| formula | symmetry | system | method | remark | result |
|---|---|---|---|---|---|
| diamond cubic Si | Fd-3m | vacancy of Si next to interstitial Li, charge +1, spin 1, about C3v symmetry, nucleus: Li with 3 Si at 2.48 to 2.49 Å, part of the defect, 2.48 Å from the atom with the most spin | r2SCAN on HSE06 geometries | - | ⁷Li Fermi contact coupling A_iso 12.5 MHz; axial component b of the ⁷Li hyperfine tensor (A∥ = A_iso + 2b) -2.54 MHz; ⁷Li quadrupolar coupling constant CQ -0.12 MHz; net unpaired spin inside the atomic Voronoi polyhedron 0.288 electrons |
| hexagonal gallium nitride | - | N-site As adjacent to Ga-site Li (As(N)–Li(Ga)), charge +1, spin 1/2, about C1 symmetry, nucleus: Li with 3 N at 1.89 to 2.06 Å, 1 As at 2.32 Å and 3 Ga at 2.41 to 2.58 Å, part of the defect, 2.32 Å from the atom with the most spin | HSE06 | a lower, rearranged state exists | ⁷Li Fermi contact coupling A_iso 4.95 MHz; axial component b of the ⁷Li hyperfine tensor (A∥ = A_iso + 2b) -0.84 MHz; net unpaired spin inside the atomic Voronoi polyhedron 0.006 electrons; PAW-sphere p spin population of the atom -0.001 electrons |
| wurtzite aluminum nitride | - | Al-site Li adjacent to H at an interstitial site (Li(Al)–Hᵢ), charge +1, spin 1, about Cs symmetry, nucleus: Li with 4 N at 1.90 to 2.16 Å, 1 H at 1.91 Å and 3 Al at 2.50 to 2.54 Å, part of the defect, 2.03 Å from the atom with the most spin | DD-PBE0 on HSE06 geometries | the ground state is unsure | ⁷Li Fermi contact coupling A_iso 12.0 MHz; axial component b of the ⁷Li hyperfine tensor (A∥ = A_iso + 2b) 2.43 MHz; ⁷Li quadrupolar coupling constant CQ 0.28 MHz; net unpaired spin inside the atomic Voronoi polyhedron 0.085 electrons |